{"compound": "ordered ScIn0.5Ga0.5O3", "space_group": "R3, no. 146", "system": "uniaxial [1-100] strain of +3%", "method": "GGA-PBEsol", "remark": "without LO-TO splitting", "highest Γ-point phonon frequency [cm-1]": 624}
{"compound": "ordered Hf0.4Zr0.2Ti0.4N", "space_group": "Imm2, no. 44", "method": "GGA-PBEsol", "cell length a [Å]": 3.110, "unit-cell edge length b [Å]": 4.416, "length of lattice vector c [Å]": 15.56, "volumetric mass density [g cm⁻³]": 9.540, "⟨dNN⟩ [Å]": 2.167, "minimum first-shell distance around Hf [Å]": 2.186}